Calculated properties

Q: What does LDA give for the (100) surface of Sn₄Co (space group P4/nbm, #125) (slab thickness = 6.2 Å) (remark: doubtful: it includes the strain energy of another functional's geometry)?
A: The surface energy is 0.55 J/m2.

Q: What does PBEsol give for the (110) surface of Au₃Pt (space group P4/mmm, #123) (slab thickness = 4.1 Å)?
A: The surface energy is 1.48 J/m2.